Computed values

Q: What does SevenNet-l3i5 (machine-learned potential) give for a neutral silicon-on-copper antisite (Si_Cu) (site 3 of 5) in pentacopper silicide in Cm, no. 8 (36-atom cell, Cu-rich)?
A: The defect formation energy is 0.07 eV.

Task: estimate the r2SCAN meta-GGA result for a neutral copper vacancy (V_Cu) (site 3 of 3) in TiCu7Al5 in C2, no. 5 (26-atom cell, from the pure elements).
Answer: defect formation energy 1.29 eV

Q: What does r2SCAN+D3(BJ)+SOC give for a neutral silicon vacancy (V_Si) (next to 3 Hf and 3 Mo) in Hf3MoC2Si2 in P3m1, no. 156 (32-atom cell, from the pure elements) (remark: doubtful: it includes the strain energy of another functional's geometry)?
A: The defect formation energy is 2.44 eV.

Task: estimate the GGA-PBEsol result for a neutral silver vacancy (V_Ag) (next to 4 Ag and 4 Zn) in La3Ag3Zn8 in C2/m, no. 12 (28-atom cell, from the pure elements).
Answer: defect formation energy 1.57 eV

Task: estimate the r2SCAN+rVV10 result for a neutral copper vacancy (V_Cu) (site 1 of 4) in Cu9ZnGa2 in P4/mmm, no. 123 (48-atom cell, from the pure elements).
Answer: defect formation energy 1.09 eV

Q: What does MACE-MPA-0 (machine-learned potential) give for a neutral tantalum-on-lithium antisite (Ta_Li) in LiTaCoAl in F-43m, no. 216 (32-atom cell, from the pure elements)?
A: The defect formation energy is 1.16 eV.

Q: What does WC give for a neutral Sr vacancy in SrLaCuTe3 in P-1 (36-atom cell, from the pure elements) (remark: doubtful: it includes the strain energy of another functional's geometry)?
A: The defect formation energy is 4.88 eV.

Q: What does HSE06 hybrid DFT give for a neutral fluorine vacancy (V_F) (site 3 of 4) in TlInTiF6 in Cm, no. 8 (36-atom cell, from the pure elements) (remark: doubtful: it includes the strain energy of another functional's geometry)?
A: The defect formation energy is 4.67 eV.